[PBEsol] rhombohedral Ge1 Sb2 Se2 Te2 (space group R-3m, no. 166), biaxially strained by +1.5% in the (0001) plane: calculated band-gap energy = 0.00 eV